Computed values

amorphous HfO2 with 6.7 OH per nm², reaction [C4H9S]* + ZnEt2 → Et* + [C4H9S]ZnEt (ZnEt2 = diethylzinc) at a full inhibitor layer of butanethiol (bound by BuSH + OH* → C4H9S* + H2O; 3.3 per nm²), 1.19 nm² cell by optB88-vdW//r2SCAN+rVV10 (remark: not checked against measurements; from a constrained structure, not a true saddle; one patch of a glass that a learned potential made; the constraint may raise the top) -> transition-state energy (relative to the separated reactants) 0.09 eV, activation barrier (from the adsorbed state) 0.78 eV
Cu (111), bare, reaction Ru(tmm)(CO)3 → Ru(tmm)(CO)2* + CO* (Ru(tmm)(CO)3 = tricarbonyl(trimethylenemethane)ruthenium) at a full inhibitor layer of octylphosphonic acid (bound by OctPO3H2 → PC8H18O3* + ½ H2; 5.4 per nm²), less one molecule per cell,, 1.48 nm² supercell by r2SCAN+rVV10 (remark: not checked against measurements; a structure isn't fully relaxed; a surface atom is drawn up, over an unknown barrier; from a constrained structure, not a true saddle; the inhibitors move aside, over an unknown barrier; the reference layer relaxed to a lower form) -> transition-state energy (relative to the separated reactants) 3.60 eV, activation barrier (from the adsorbed state) 3.96 eV, shift of the transition-state energy by the inhibitor (inhibited less uninhibited surface, each at its best site) 4.22 eV
W (110), bare, reaction [C5H14NSi]* + Si(OH)(OtBu)3 → OH* + [C5H14NSi]Si(OtBu)3* (Si(OH)(OtBu)3 = tris(tert-butoxy)(hydroxy)silane) at a full inhibitor layer of (dimethylamino)trimethylsilane (bound by SiMe3(NMe2) → SiC5H14N* + ½ H2; 2.0 per nm²), less one molecule per cell,, 1.48 nm² supercell by rev-vdW-DF2//r2SCAN+rVV10 (remark: not checked against measurements; from a constrained structure, not a true saddle) -> transition-state energy (relative to the separated reactants) 2.45 eV, activation barrier (from the adsorbed state) 3.71 eV
clean (100) surface of TiN, reaction Mo(CO)6 → Mo(CO)5* + CO* at a full inhibitor layer of ethanol (bound by EtOH → C2H5O* + ½ H2; 6.7 per nm²), less one molecule per cell,, 1.78 nm² supercell by optB88-vdW//r2SCAN+rVV10 (remark: not checked against measurements) -> transition-state energy (relative to the separated reactants) 0.81 eV, activation barrier (from the adsorbed state) 1.52 eV, shift of the transition-state energy by the inhibitor (inhibited less uninhibited surface, each at its best site) 1.63 eV
(NH₂ + H)/Si(100)-(2×1) (1 NH₂ and 1 H per dimer, all NH₂ on the same side of the row), reaction N-H* + Ru(EtCp)2 → N-Ru(EtCp)* + EtCpH (Ru(EtCp)2 = bis(ethylcyclopentadienyl)ruthenium) at a full inhibitor layer of butanethiol (bound by BuSH + NH2* → C4H9S* + NH3; 3.4 per nm²), less one molecule per cell,, 1.18 nm² supercell by r2SCAN+rVV10 (remark: not checked against measurements) -> transition-state energy (relative to the separated reactants) 2.29 eV, reaction energy (from the separated reactants to the adsorbed products) 1.60 eV, reaction energy (from the separated reactants to the separated products) 1.77 eV
Mo (110), bare, reaction [C4H9S]* + Si(NCO)4 → NCO* + [C4H9S]Si(NCO)3 at a full inhibitor layer of butanethiol (bound by BuSH → C4H9S* + ½ H2; 5.9 per nm²), less one molecule per cell,, 1.54 nm² supercell by rev-vdW-DF2//r2SCAN+rVV10 (remark: not checked against measurements; from a constrained structure, not a true saddle; the top may be a constrained point on the way into the layer) -> transition-state energy (relative to the separated reactants) 1.20 eV
amorphous SiO₂ with 4.1×10¹⁴ OH/cm², reaction O-H* + RuCpEt(CO)2 → O-Ru(C5H5)(CO)2* + C2H6 (RuCpEt(CO)2 = dicarbonyl(cyclopentadienyl)(ethyl)ruthenium) at a full inhibitor layer of bis(dimethylamino)dimethylsilane (bound by SiMe2(NMe2)2 + H* → SiC4H12N* + C2H7N; 2.1 per nm²), less one molecule per cell,, 1.45 nm² supercell by ωB97M-V//r2SCAN+rVV10 (remark: not checked against measurements; one patch of a glass that a learned potential made; the reference layer relaxed to a lower form; the slab has a lower form) -> transition-state energy (relative to the separated reactants) 1.01 eV, activation barrier (from the adsorbed state) 1.85 eV, shift of the transition-state energy by the inhibitor (inhibited less uninhibited surface, each at its best site) 0.95 eV, reaction energy (from the separated reactants to the adsorbed products) -0.83 eV, reaction energy (from the separated reactants to the separated products) -0.58 eV
bare Ru(0001), reaction RuO4 → RuO3* + O* at a full inhibitor layer of butanoic acid (bound by nPrCOOH → C4H7O2* + ½ H2; 6.3 per nm²), less one molecule per cell,, 1.57 nm² cell by rev-vdW-DF2//r2SCAN+rVV10 (remark: not checked against measurements; the inhibitors move aside, over an unknown barrier; the top may be a constrained point on the way into the layer) -> transition-state energy (relative to the separated reactants) 0.02 eV, shift of the transition-state energy by the inhibitor (inhibited less uninhibited surface, each at its best site) 4.56 eV
clean WC(0001) (W-terminated), reaction Hf(NMe2)4 → C8H23HfN4* + H* (by C-H scission; Hf(NMe2)4 = tetrakis(dimethylamido)hafnium) at a full inhibitor layer of aniline (bound by aniline → C6H6N* + ½ H2; 3.4 per nm²), less one molecule per cell,, 0.88 nm² supercell by optB88-vdW//r2SCAN+rVV10 (remark: not checked against measurements; the layer has a lower form) -> transition-state energy (relative to the separated reactants) -0.83 eV, shift of the transition-state energy by the inhibitor (inhibited less uninhibited surface, each at its best site) 2.12 eV, reaction energy (from the separated reactants to the adsorbed products) -1.36 eV
amorphous MoO3 with 4.1 OH per nm² (a model of molybdenum's native oxide), reaction O-H* + Ru(EtCp)2 → O-Ru(EtCp)* + EtCpH (Ru(EtCp)2 = bis(ethylcyclopentadienyl)ruthenium) at a full inhibitor layer of aniline (bound by aniline + OH* → C6H6N* + H2O; 2.7 per nm²), less one molecule per cell,, 1.46 nm² cell by HSE06-D3(BJ)//r2SCAN+rVV10 (remark: not checked against measurements; an unconfirmed saddle; one patch of a glass that a learned potential made) -> transition-state energy (relative to the separated reactants) -0.34 eV, activation barrier (from the adsorbed state) 0.75 eV, shift of the transition-state energy by the inhibitor (inhibited less uninhibited surface, each at its best site) -0.19 eV
Rh (111), bare, reaction Ru(EtCp)2 → Ru(EtCp)* + EtCp* (Ru(EtCp)2 = bis(ethylcyclopentadienyl)ruthenium), 0.99 nm² supercell by r2SCAN+rVV10 (remark: this method missed its lab check on barriers; a higher saddle may lie on the way; crowded by its periodic images; r2SCAN+rVV10's magnetism here may be an artefact) -> transition-state energy (relative to the separated reactants) -2.50 eV
a-WO₃ surface (4.1 OH nm⁻²) representing the native oxide of tungsten, reaction [C4H9O3P]H* + MoO2Cl2 → [C4H9O3P]MoO2Cl* + HCl at a full inhibitor layer of butylphosphonic acid (bound by BuPO3H2 + OH* → PC4H10O3* + H2O; 1.4 per nm²), 1.46 nm² supercell by rev-vdW-DF2//r2SCAN+rVV10 (remark: not checked against measurements; one patch of a glass that a learned potential made) -> transition-state energy (relative to the separated reactants) -0.04 eV, activation barrier (from the adsorbed state) 0.54 eV, reaction energy (from the separated reactants to the adsorbed products) -0.28 eV, reaction energy (from the separated reactants to the separated products) -0.01 eV
amorphous Al₂O₃ with 7.2×10¹⁴ OH/cm², reaction O-H* + ZnEt2 → O-ZnEt* + C2H6 (ZnEt2 = diethylzinc) at a full inhibitor layer of (dimethylamino)trimethylsilane (bound by SiMe3(NMe2) + H* → SiC3H9* + C2H7N; 2.7 per nm²), 1.11 nm² supercell by r2SCAN+rVV10 (remark: not checked against measurements; one patch of a glass that a learned potential made; the slab has a lower form) -> transition-state energy (relative to the separated reactants) -0.03 eV, activation barrier (from the adsorbed state) 0.71 eV, shift of the transition-state energy by the inhibitor (inhibited less uninhibited surface, each at its best site) 0.67 eV, reaction energy (from the separated reactants to the adsorbed products) -1.68 eV, reaction energy (from the separated reactants to the separated products) -1.38 eV